We ran BEEF-vdW on the (10-11) surface of BaMg2P2O8 (P-3) (12.0 Å film) and found that its theoretical minimum direct band gap is 4.220 eV.
We ran GAM on CuScSrTe3 (Cmcm) and found that its theoretical minimum direct band gap is 0.555 eV.
We ran r²SCAN+D3(BJ) on a 2D slab of LaBrI2 (Cmcm) (1 monolayer) and found that its theoretical minimum direct band gap is 2.887 eV.
When the (100) surface of TlInF3 (I4/mmm) (8.6 Å film) is calculated with HISS, the theoretical minimum direct band gap is 4.259 eV.